Calculated properties

As2BiY3 (space group #164), biaxially strained by +1.6% in the (0001) plane by r²SCAN => strain normal to the (0001) plane -1.271 %
NiMoO3 (space group R-3), +1% biaxial strain in the (0001) plane by r²SCAN => strain normal to the (0001) plane -0.922 %
Al2LaSi2 (space group #164), biaxially strained by +2% in the (0001) plane by r²SCAN => strain normal to the (0001) plane -1.534 %
Ca2In2S5 (space group #164), biaxially strained by -1.6% in the (0001) plane by HSE06+D3 => strain normal to the (0001) plane 1.259 %
Nb3Ta4 (space group #191), biaxially strained by -1.2% in the (0001) plane by r²SCAN => strain normal to the (0001) plane 1.036 %
Bi2CaMg2 (space group #164), biaxially strained by +0.75% in the (0001) plane by r²SCAN => strain normal to the (0001) plane -0.440 %
In4P2AsSb (space group P3m1), -2% biaxial strain in the (0001) plane by r²SCAN => strain normal to the (0001) plane 1.111 %
Al4InN5 (space group #166), biaxially strained by -1.6% in the (0001) plane by r²SCAN => strain normal to the (0001) plane 0.385 %
Hf5S3Se5Te2 (space group #156), biaxially strained by +1.5% in the (0001) plane by r²SCAN+D3(BJ) => strain normal to the (0001) plane -0.697 %
CaO (space group P63/mmc), +0.75% biaxial strain in the (0001) plane by r²SCAN => strain normal to the (0001) plane -0.140 %
Br2HY (space group #194), biaxially strained by +1.2% in the (0001) plane by r²SCAN+D3(BJ) => strain normal to the (0001) plane -0.553 %
Cd2S3TeZn2 (space group #160), biaxially strained by -3% in the (0001) plane by r²SCAN => strain normal to the (0001) plane 2.118 %
Mg2CaBN3 (space group P63/mmc), -1.5% biaxial strain in the (0001) plane by r²SCAN => strain normal to the (0001) plane 0.436 %
AlIn2N4Sc (space group #166), biaxially strained by +1.2% in the (0001) plane by GGA-PBEsol => strain normal to the (0001) plane -0.576 %
AsCa2Rh3 (space group #166), biaxially strained by -1% in the (0001) plane by r²SCAN => strain normal to the (0001) plane 0.782 %
HfNbTe6Zr (space group #156), biaxially strained by -0.8% in the (0001) plane by r²SCAN+rVV10 => strain normal to the (0001) plane 0.469 %
NiAs-type magnesium telluride (space group #194), biaxially strained by +1.5% in the (0001) plane by r²SCAN => strain normal to the (0001) plane -0.769 %
Pd3Si2 (space group #166), biaxially strained by +1.2% in the (0001) plane by r²SCAN => strain normal to the (0001) plane -0.910 %
In3GaSe4 (space group R3m), +1.5% biaxial strain in the (0001) plane by r²SCAN+D3(BJ) => strain normal to the (0001) plane -1.109 %
MnS2 (manganese disulphide) (space group #166), biaxially strained by +1.2% in the (0001) plane by r²SCAN+rVV10 => strain normal to the (0001) plane -0.644 %
NaCaLaF6 (space group P3), -2% biaxial strain in the (0001) plane by r²SCAN => strain normal to the (0001) plane 1.678 %
CsErS2 (space group #166), biaxially strained by -1.2% in the (0001) plane by GGA-PBEsol => strain normal to the (0001) plane 0.709 %
NbSSe3W (space group #156), biaxially strained by +1.6% in the (0001) plane by r²SCAN+D3(BJ) => strain normal to the (0001) plane -0.490 %
SSeZn2 (space group #160), biaxially strained by +1% in the (0001) plane by r²SCAN => strain normal to the (0001) plane -0.611 %
SnTe4Ti (space group #156), biaxially strained by -1.5% in the (0001) plane by r²SCAN+rVV10 => strain normal to the (0001) plane 2.142 %
Pb5S5SeSn (space group #156), biaxially strained by +1.2% in the (0001) plane by r²SCAN => strain normal to the (0001) plane -1.245 %
Fe2Si (diiron silicide) (space group #164), biaxially strained by -0.5% in the (0001) plane by GGA-PBEsol => strain normal to the (0001) plane 0.320 %
Cd3MgS3Se (space group #156), biaxially strained by +2.4% in the (0001) plane by r²SCAN => strain normal to the (0001) plane -2.266 %
2H-tungsten(IV) telluride (space group #194), biaxially strained by +1.6% in the (0001) plane by r²SCAN+rVV10 => strain normal to the (0001) plane -0.792 %
trigonal barium silicide (space group #164), biaxially strained by +1.5% in the (0001) plane by r²SCAN => strain normal to the (0001) plane -1.006 %
CsIO6Ti (space group #149), biaxially strained by -2% in the (0001) plane by r²SCAN => strain normal to the (0001) plane 1.316 %
InTe (space group R-3m), -1.6% biaxial strain in the (0001) plane by r²SCAN+D3(BJ) => strain normal to the (0001) plane 1.062 %